{"compound": "rocksalt SrSe", "space_group": "Fm-3m", "system": "N incorporated on the Se sublattice", "method": "r2SCAN+rVV10 with HSE06 band edges", "free-to-bound emission linewidth at 300 K (electron capture in charge state 0) [eV]": 0.44}